Calculated properties

a shorted capacitor of polar (Pca21) ZrO2 (001) between Si-ended WSi2(001) electrodes (8 cation planes thick, tetragonal WSi2 strained to fit the film, abrupt single-domain model, polarization counted from cubic fluorite, polarized from bottom to top, with one O moved from the film's outermost layer into the electrode at the top interface, one per 53 Å², neutral cell) was studied in r²SCAN+rVV10 (remark: not checked against measurements), where its distance between the vacant site and its nearest Zr neighbour in the relaxed structure equals 1.87 angstrom, its distance between the vacant site and its nearest Si neighbour in the relaxed structure equals 2.73 angstrom, its distance between the vacant site and its nearest O neighbour in the relaxed structure equals 1.92 angstrom, its distance from the moved O to the nearest W after relaxation equals 2.15 angstrom and its distance from the moved O to the nearest Si after relaxation equals 1.80 angstrom. Within r²SCAN+rVV10, a Pca2_1-phase Hf₀.₅Zr₀.₅O₂(001) slab between two ZrN(001) contacts held at the same potential (8 cation planes thick, ordered alloy, rock-salt ZrN strained to fit the film, abrupt single-domain model, polarization counted from cubic fluorite, polarized from bottom to top, with one O moved from the film's outermost layer into the electrode at the top interface, one per 53 Å², neutral cell) (remark: not checked against measurements) is found to have a distance between the vacant site and its nearest Zr neighbour in the relaxed structure of 2.00 angstrom, a distance between the vacant site and its nearest O neighbour in the relaxed structure of 2.51 angstrom, a distance between the vacant site and its nearest Hf neighbour in the relaxed structure of 2.31 angstrom, a distance from the moved O to the nearest Zr after relaxation of 2.03 angstrom and a distance from the moved O to the nearest N after relaxation of 2.37 angstrom. a Pca2_1 Hf₀.₅Zr₀.₅O₂(111) ferroelectric capacitor with Pt(111) electrodes under short-circuit boundary conditions (6 cation planes thick, ordered alloy, fcc Pt strained to fit the film, abrupt single-domain model, polarization counted from cubic fluorite, polarized from bottom to top, with one O vacancy just under cation plane 6 from the bottom (by its place in the cubic fluorite), on a site that is threefold in the bulk, one per 45 Å², neutral cell) was studied in r²SCAN+rVV10 (remark: not checked against measurements; an electrode reconstructed; the vacancy moved to another sort of site, and these values are for that one), where its distance between the vacant site and its nearest Zr neighbour in the relaxed structure equals 2.00 angstrom, its distance between the vacant site and its nearest Pt neighbour in the relaxed structure equals 1.62 angstrom, its distance between the vacant site and its nearest O neighbour in the relaxed structure equals 2.20 angstrom and its distance between the vacant site and its nearest Hf neighbour in the relaxed structure equals 2.18 angstrom.